Formula, Space group, Functional, Result, experimental value
cobalt(II) telluride, P63/mmc, r²SCAN, Co-3d N(EF) per eV per Co atom 0.41; Te-5s N(EF) per eV per Te atom 0.007; Te-5p N(EF) per eV per Te atom 0.18, -
Y5Ge3, P63/mcm, r²SCAN, ε2^inter(3 eV) 13; ε2^inter(5 eV) 9.6, -
Mg3Ga8Al3, Immm, r²SCAN, Ga-4s N(EF) per eV per Ga atom 0.11; Ga-4p N(EF) per eV per Ga atom 0.29; Al-3p N(EF) per eV per Al atom 0.20, -
Mn2Pd2Au, C2/m, r²SCAN, "Mn 3d orbital occupancy per atom 5.4; manganese 3d band centre (filled states only, Fermi level at zero) -3.42 eV; Pd 4d orbital occupancy per atom 9.4; palladium 4d band centre (filled states only, Fermi level at zero) -2.96 eV; Au 5d orbital occupancy per atom 9.7; gold 5d band centre (filled states only, Fermi level at zero) -5.05 eV", -
Ca2LaZn2Ga2, R-3m, r²SCAN, absorption cross section per unit volume of a small sphere in water from 400 to 700 nm 27 μm²/μm³; absorption cross section per unit volume of a small sphere in water from 700 to 1350 nm 6.0 μm²/μm³, -
RbPtUTe3, Cmcm, r2SCAN+rVV10, "unsigned on-site spin magnetic moment (U, w/ SOC) 1.89 μB", -
Pd4Ag3Al, I4/mmm, r²SCAN, absorption cross section per unit volume of a small sphere in water from 400 to 700 nm 21 μm²/μm³; absorption cross section per unit volume of a small sphere in water from 700 to 1350 nm 5.2 μm²/μm³, -
lead sulfate, Pnma, r2SCAN shifted to the HSE06 gap + spin-orbit coupling, refractive index for 589 nm light polarised parallel to the a-axis 1.88; index of refraction along b at a wavelength of 589 nm 1.89; refractive index nc at 589 nm 1.88, "refractive index = 1.88 (anglesite, at 589 nm, single value), refractive index = 1.88 (anglesite, at 589 nm, birefringent)"
Ti2Pd2Cu3, C2/m, r²SCAN, stiffness matrix element C11 255 GPa; stiffness matrix element C12 145 GPa; stiffness matrix element C13 117 GPa; stiffness matrix element C22 202 GPa; stiffness matrix element C23 169 GPa; stiffness matrix element C33 197 GPa, -
Sr5P3, C2/m, r2SCAN+rVV10, "P 3p orbital occupancy per atom 4.9; phosphorus 3p band centre (filled states only, Fermi level at zero) -2.65 eV", -
RbMg(CO3)F, P-62m, r²SCAN, rubidium electric field gradient (Vzz) -2.74 ×10²¹ V/m²; asymmetry parameter of the electric field gradient at Rb 0.02; size of the Rb NMR quadrupolar coupling CQ 8.86 MHz; max. NQR freq. (Rb) 4.43 MHz; magnesium electric field gradient (Vzz) -1.11 ×10²¹ V/m²; asymmetry parameter of the electric field gradient at Mg 0.25, -
PdPt3Sb2, C2/m, r²SCAN, plasma frequency ωp 3.64 eV; rms band velocity at the Fermi level 5.33 ×10⁵ m/s; product of electrical resistivity ρ and carrier mean free path λ 21.4 ×10⁻¹⁶ Ω m²; smallest principal plasma frequency 2.72 eV; maximum Drude plasma frequency 4.59 eV; resistivity × MFP along the best axis 13.8 ×10⁻¹⁶ Ω m², -
NaAlSi2O6 jadeite, -, r²SCAN, effective mass of electrons along the crystallographic b axis 0.44 mₑ; electron effective mass at 35° from the c axis 0.45 mₑ; CB effective mass me* at 35° from the a* direction 0.45 mₑ, -
CrRuIr2, P4/mmm, r²SCAN, site-projected magnetic moment of Cr 2.36 μB; site-projected magnetic moment of Ru -0.83 μB; site-projected magnetic moment of Ir -0.34 μB, -
potassium metathiosilicate, C2/m, r2SCAN+rVV10, energy spacing of the two uppermost valence bands 0.02 eV, -
Rb2K2HgBi2, R-3m, r2SCAN+rVV10, Hg–Bi nearest-neighbor distance 2.74 angstrom; K–Bi nearest-neighbor distance 3.52 angstrom; Rb–Bi nearest-neighbor distance 3.81 angstrom, -
foordite tin niobate, -, r²SCAN, effective mass of electrons along the crystallographic b axis 1.8 mₑ; electron effective mass at 34° from the normal to the ab plane 2.1 mₑ; effective mass of electrons at an angle of 34° to the crystallographic a axis 4.7 mₑ, -
HfTiFe4, F-43m, r²SCAN, reflectance (λ = 450 nm) 53 %; reflectance (λ = 550 nm) 65 %; reflectance (λ = 633 nm) 62 %; reflectance (λ = 650 nm) 62 %, -
LuCuW2O8, P2/c, r²SCAN, stiffness matrix element C46 12.2 GPa, -
Yb2Au, Pnma, r²SCAN, Yb-5d N(EF) per eV per Yb atom 0.68; Yb-4f N(EF) per eV per Yb atom 0.57; Au-5d N(EF) per eV per Au atom 0.061, -
yttrium oxide, Pbca, r²SCAN, E_form -3.81 eV atom⁻¹, "Y2O3 (cubic, Ia-3): formation enthalpy = -455.4 kcal/mol (298 K)"
Ru3Ir, Pmm2, r²SCAN, average interband contribution to Im(ε) in the 800–2500 nm range 41, -
CaLa3S4, Cmmm, r²SCAN, ρ × λ (worst axis) 20.6 ×10⁻¹⁶ Ω m², -
FeNi2ZnC, P4/mmm, r²SCAN, ε2^inter(3 eV) 11; ε2^inter(5 eV) 9.7, -
Hf3Fe8Ga, R3m, r²SCAN, "Hf 5d orbital occupancy per atom 3.2; hafnium 5d band centre (filled states only, Fermi level at zero) -2.37 eV; Fe 3d orbital occupancy per atom 6.8; iron 3d band centre (filled states only, Fermi level at zero) -2.35 eV; Ga 4s orbital occupancy per atom 1.2; gallium 4s band centre (filled states only, Fermi level at zero) -7.01 eV", -
La3NiRh2In2Sn, Amm2, r²SCAN, average QTAIM charge of La 1.38 e; average QTAIM charge of Ni -0.75 e; average QTAIM charge of Rh -1.32 e; average QTAIM charge of In -0.19 e; average QTAIM charge of Sn -0.37 e, -
Cs4HfTe4, I-42m, r2SCAN + spin-orbit coupling, electronic band gap at the r2SCAN+SOC level 2.49 eV, -
Nb12IrAu3, Pmmm, r²SCAN, ε2^inter(0.5 eV) 135; ε2^inter(0.75 eV) 89; ε2^inter(1 eV) 64; ε2^inter(1.25 eV) 49; ε2^inter(1.5 eV) 43; ε2^inter(2 eV) 33, -
WRu3, Pmmn, r²SCAN, W-5d N(EF) per eV per W atom 0.67; Ru-4d N(EF) per eV per Ru atom 0.97, -
SrMg2ReN4, Pmn21, r²SCAN, Re–N nearest-neighbor distance 1.85 angstrom; Mg–N nearest-neighbor distance 2.08 angstrom; Sr–N nearest-neighbor distance 2.49 angstrom, -
K2Bi8Se13, C2/m, HSE06, computed minimum direct energy gap 1.47 eV; computed band gap including spin-orbit coupling 0.69 eV; computed smallest same-k valence-to-conduction gap with SOC 0.84 eV, "K2Bi8Se13 (β, P21/m): optical gap = 0.54 eV (approximate value, optical)"
PrCuSb2, P4/nmm, r²SCAN, reflectance (λ = 450 nm) 47 %; reflectance (λ = 550 nm) 47 %; reflectance (λ = 633 nm) 49 %; reflectance (λ = 650 nm) 49 %, -